Within r2SCAN+rVV10, Zr5SiSb3 [P63/mcm, #193] is found to have a ρ of 7.54 g/cc, an energy relative to competing phases of -27 meV per atom, a cohesive energy of 5.72 eV per atom and a DOS at E_F of 0.41 per eV per atom.
Within r²SCAN, CaSc2O4 [Pnma, #62] is found to have a ρ of 3.93 g/cc, an energy relative to competing phases of -16 meV per atom and a cohesive energy of 6.75 eV per atom. Measurements on it find a density of 3.89 g/cm³.
Hf2OsIr [Fm-3m, #225] was studied in r2SCAN+rVV10, where its ρ equals 17.97 g/cc, its energy relative to competing phases equals 89 meV per atom, its cohesive energy equals 8.21 eV per atom and its DOS at E_F equals 0.60 per eV per atom.
Within PBEsol, BiSc3Te2 [Immm, #71] is found to have a ρ of 6.63 g/cc, an energy relative to competing phases of 43 meV per atom and a DOS at E_F of 0.61 per eV per atom.
MgCdSe2 [Pna21] was studied in r2SCAN+rVV10, where its ρ equals 4.50 g/cc, its energy relative to competing phases equals 11 meV per atom and its cohesive energy equals 3.23 eV per atom.
Al2IrO6 [P321, #150] was studied in r²SCAN, where its ρ equals 6.70 g/cc, its energy relative to competing phases equals 84 meV per atom and its cohesive energy equals 5.56 eV per atom.
Ca5Si2N6 [C2/c, #15] was studied in r2SCAN+rVV10, where its ρ equals 3.10 g/cc, its energy relative to competing phases equals -30 meV per atom and its cohesive energy equals 5.21 eV per atom.
Within r²SCAN, Y2O2(O2) [C2/m] is found to have a ρ of 5.20 g/cc, an energy relative to competing phases of 1 meV per atom and a cohesive energy of 6.50 eV per atom.
Within r²SCAN, PdV47N24 [Cm, #8] is found to have a ρ of 6.30 g/cc, an energy relative to competing phases of 36 meV per atom, a cohesive energy of 5.75 eV per atom and a DOS at E_F of 0.55 per eV per atom.
Within r2SCAN+rVV10, Ca8N5 [F-43m, #216] is found to have a ρ of 2.47 g/cc, an energy relative to competing phases of 47 meV per atom, a cohesive energy of 4.14 eV per atom and a DOS at E_F of 0.02 per eV per atom.
Within r2SCAN+rVV10, Sr2GeTe2S2 [P21/m, #11] is found to have a ρ of 4.69 g/cc, an energy relative to competing phases of 17 meV per atom and a cohesive energy of 4.16 eV per atom.
Within r²SCAN, Ni3Ru2 [Cmcm, #63] is found to have a ρ of 10.63 g/cc, an energy relative to competing phases of 126 meV per atom, a cohesive energy of 5.18 eV per atom and a DOS at E_F of 1.31 per eV per atom.
AgPS3 [C2/m] was studied in r2SCAN+rVV10, where its ρ equals 3.72 g/cc, its energy relative to competing phases equals -1 meV per atom and its cohesive energy equals 3.43 eV per atom.
Within r2SCAN+rVV10, Ga8Sb7N [F-43m, #216] is found to have a ρ of 5.72 g/cc, an energy relative to competing phases of 198 meV per atom, a cohesive energy of 3.11 eV per atom and a DOS at E_F of 0.24 per eV per atom.
Ca4Zr4Ge7O24(CO4) [P1, #1] was studied in HSE06, where its ρ equals 4.33 g/cc and its energy relative to competing phases equals 55 meV per atom.
SnTe5 [P2/m, #10] was studied in optB86b-vdW, where its ρ equals 6.49 g/cc, its energy relative to competing phases equals 39 meV per atom and its DOS at E_F equals 0.50 per eV per atom.
Within r2SCAN+D4, ZrNb2Te6 [C2/m, #12] (spin-paired calculation) is found to have a ρ of 6.75 g/cc and a DOS at E_F of 0.688 per eV per atom.
Within r²SCAN, MgVSi2O6 [C2/c, #15] is found to have a ρ of 3.67 g/cc, an energy relative to competing phases of 25 meV per atom and a cohesive energy of 6.16 eV per atom.
Within r²SCAN, Ag16Mg7SbO32 [I-4, #82] is found to have a ρ of 6.51 g/cc, an energy relative to competing phases of 136 meV per atom, a cohesive energy of 3.51 eV per atom and a DOS at E_F of 0.28 per eV per atom.
Within r2SCAN+rVV10, Bi2Si3O9 [P63/m, #176] is found to have a ρ of 5.68 g/cc, an energy relative to competing phases of 3 meV per atom and a cohesive energy of 5.72 eV per atom.
AuSc7In8F48 [R-3, #148] was studied in PBE0, where its ρ equals 3.66 g/cc and its energy relative to competing phases equals 18 meV per atom.
Within r2SCAN+rVV10, Y3Zr2Sb3 [P63/mcm, #193] is found to have a ρ of 6.76 g/cc, an energy relative to competing phases of 31 meV per atom, a cohesive energy of 5.22 eV per atom and a DOS at E_F of 0.52 per eV per atom.
TiTaRu2 [Fm-3m] was studied in r²SCAN, where its ρ equals 11.87 g/cc, its energy relative to competing phases equals 29 meV per atom, its cohesive energy equals 6.92 eV per atom and its DOS at E_F equals 0.78 per eV per atom.
Sr2Zn3Ge [Pmm2, #25] was studied in r2SCAN+rVV10, where its ρ equals 4.99 g/cc, its energy relative to competing phases equals 45 meV per atom, its cohesive energy equals 2.57 eV per atom and its DOS at E_F equals 0.48 per eV per atom.
Within r²SCAN, TiV2C3 [C2/m, #12] is found to have a ρ of 5.55 g/cc, an energy relative to competing phases of 44 meV per atom, a cohesive energy of 6.83 eV per atom and a DOS at E_F of 0.46 per eV per atom.
Pt5Ge2 [C2/c, #15] was studied in r²SCAN, where its ρ equals 16.40 g/cc, its energy relative to competing phases equals 3 meV per atom, its cohesive energy equals 5.53 eV per atom and its DOS at E_F equals 0.47 per eV per atom.
Ca2Rh12Ge7 [P-6, #174] was studied in r²SCAN, where its ρ equals 9.24 g/cc, its energy relative to competing phases equals -4 meV per atom, its cohesive energy equals 5.27 eV per atom and its DOS at E_F equals 0.47 per eV per atom.
Y3ZnSi2 [Pnma, #62] was studied in r²SCAN, where its ρ equals 4.73 g/cc, its energy relative to competing phases equals 16 meV per atom, its cohesive energy equals 4.59 eV per atom and its DOS at E_F equals 0.44 per eV per atom.
Zn8ScGa15O32 [R-3m, #166] was studied in r2SCANh, where its ρ equals 6.11 g/cc and its energy relative to competing phases equals 8 meV per atom.
BiMoO4 [Pna21] was studied in r²SCAN, where its ρ equals 7.58 g/cc, its energy relative to competing phases equals 53 meV per atom, its cohesive energy equals 5.00 eV per atom and its DOS at E_F equals 0.24 per eV per atom.
Within r²SCAN, ZnIn2SnP4 [I-42m, #121] is found to have a ρ of 4.62 g/cc, an energy relative to competing phases of 7 meV per atom and a cohesive energy of 3.20 eV per atom.
Na24Er7YBr48 [P-1, #2] was studied in r2SCAN+rVV10, where its ρ equals 4.13 g/cc and its energy relative to competing phases equals 7 meV per atom.